dielectric-dependent r2SCAN hybrid on r2SCAN geometries predicts that B on C's site at the Si core of the basal 30° Shockley partial in hexagonal silicon carbide in P63mc, #186 (4H polytype, Burgers vector 1/3⟨1-100⟩, line along ⟨11-20⟩, glide plane (0001), core structure: glide set, with its core atoms paired along the line, one defect per 12.3 Å of line) (remark: the same calculation in r2SCAN missed its lab check in Si) has a binding energy to the dislocation (positive if they attract, charge -1) of 0.55 eV.
HSE06 on r2SCAN geometries gives C on Ga's site at the As core of the 30° Shockley partial in cubic gallium arsenide in F-43m, #216 (Burgers vector 1/6⟨112⟩, line along ⟨110⟩, glide plane (111), core structure: glide set, with its core atoms paired along the line, one defect per 16.0 Å of line) (remark: the same calculation in r2SCAN missed its lab check in Si) a binding energy to the dislocation (positive if they attract, Fermi level at mid-gap, charge 0 at the core and +1 in the bulk) of 0.44 eV, a binding energy to the dislocation (positive if they attract, charge +1) of 0.40 eV, a binding energy to the dislocation (positive if they attract, charge 0) of 0.96 eV and a binding energy to the dislocation (positive if they attract, charge -1) of 1.43 eV.
dielectric-dependent r2SCAN hybrid on r2SCAN geometries predicts that interstitial F at the threading screw (c-type) dislocation in GaN in P63mc (Burgers vector [0001], line along [0001], lowest core structure found, one defect per 10.4 Å of line) (remark: the same calculation in r2SCAN missed its lab check in Si; the core shifts or is rebuilt, so it depends on the defects' spacing) has a binding energy to the dislocation (positive if they attract, Fermi level at mid-gap, charge +1 at the core and -1 in the bulk) of 2.98 eV.
r2SCAN meta-GGA predicts that Bi on Si's site at the Lomer edge dislocation in cubic silicon in Fd-3m, #227 (Burgers vector 1/2⟨110⟩, line along ⟨110⟩, glide plane (001), core structure: 5/7 ring, one defect per 15.4 Å of line) (remark: this method missed its lab check; the crystal between the cell's cores is strongly sheared) has a binding energy to the dislocation (positive if they attract, charge +1) of 0.98 eV.
RPBE on PBEsol geometries predicts that interstitial F at the 1/2⟨110⟩ edge dislocation in Rh in Fm-3m (Burgers vector 1/2⟨110⟩, line along ⟨112⟩, glide plane (111), one defect per 9.3 Å of line) (remark: the same calculation in r2SCAN missed its lab check in other metals) has a binding energy to the dislocation (positive if they attract) of 2.17 eV.
RPBE on PBEsol geometries gives interstitial H at the 1/2⟨111⟩ edge dislocation in cubic molybdenum in Im-3m, #229 (Burgers vector 1/2⟨111⟩, line along ⟨112⟩, glide plane (110), one defect per 7.7 Å of line) (remark: the same calculation in r2SCAN missed its lab check in other metals) a binding energy to the dislocation (positive if they attract) of 0.69 eV.
r2SCAN meta-GGA predicts that interstitial Cu at the perfect screw dislocation in cubic germanium in Fd-3m, #227 (Burgers vector 1/2⟨110⟩, line along ⟨110⟩, core structure: glide set, reconstructed with a double period, one defect per 16.1 Å of line) (remark: this method missed its lab check in Si; the clean core has a lower form, which was corrected for) has a binding energy to the dislocation (positive if they attract, Fermi level 0.05 eV above the valence band) of 0.60 eV and a binding energy to the dislocation (positive if they attract, Fermi level 0.15 eV above the valence band) of 0.60 eV.
DFT (PBEsol) predicts that Co on Al's site at the 1/2⟨110⟩ edge dislocation in cubic aluminum in Fm-3m, #225 (Burgers vector 1/2⟨110⟩, line along ⟨112⟩, glide plane (111), one defect per 9.8 Å of line) (remark: the same calculation in r2SCAN missed its lab check) has a binding energy to the dislocation (positive if they attract) of 0.39 eV.